First-principles data

GGA-PBEsol run on Ga5AlSb5As (P3m1) finished: elastic constant C44 = 25.55 GPa, Poisson's ratio (Hill average) = 0.257, Vickers hardness (empirical estimate) = 4.708 GPa, longitudinal speed of sound in a polycrystal = 4.229 km/s, transverse speed of sound in a polycrystal = 2.420 km/s, elastic Debye temperature = 265.1 K
optB88-vdW run on IrPdCuGa (F-43m), under 10 GPa pressure finished: lowest optical phonon at the zone centre (negative if imaginary) = 154.7 cm⁻¹
r²SCAN run on Co₂NiGe₂ (R3m), -0.8% uniaxial strain parallel to [11-20] finished: lattice constant a = 3.886 Å, lattice constant c = 13.56 Å, density = 9.099 g/cm³, mean distance to the nearest neighbour = 2.345 Å, shortest distance from Ni to its first shell of neighbours = 2.349 Å, longest distance from Ni to its first shell of neighbours = 3.006 Å
SevenNet-l3i5 (machine-learned potential) run on Cs₂SrCd₂S₄ (C2/m) finished: shear modulus (Hill average) = 11.80 GPa, Young's modulus (Hill average) = 30.38 GPa, Poisson's ratio (Hill average) = 0.288, longitudinal speed of sound in a polycrystal = 3.099 km/s, transverse speed of sound in a polycrystal = 1.692 km/s, elastic Debye temperature = 177.6 K
GAM run on RaInO₆I (P312) (remark: without LO-TO splitting) finished: highest zone-center phonon = 672 cm⁻¹
r²SCAN run on MoCu₂ (P6/mmm) (remark: doubtful) finished: Drude plasma energy (along c) = 7.150 eV
HSE run on Sr₂PtAu₃ (R-3m) finished: density of states within about 0.2 eV of the Fermi level = 0.397 states/eV per atom
r²SCAN run on cesium hexafluoroplatinate(IV) (Fm-3m) finished: formation energy = -2.4 eV per atom
PET-OMat-S (machine-learned potential) run on IrAgCu₂ (P4/mmm) finished: formation energy = 0.2 eV per atom
HSE12s run on Cr₆PdPtN₂ (Fm-3m), [001]–[110] shear strain: +6.75% finished: calculated band gap = 0.0 eV
optB88-vdW run on SrZn₂F₆ (P-31m) (remark: doubtful: it includes the strain energy of another functional's geometry) finished: formation energy = -3.0 eV per atom
HSE run on Pb₄Cd₂SeS₃Te₂ (Cm) finished: calculated band gap = 0.9 eV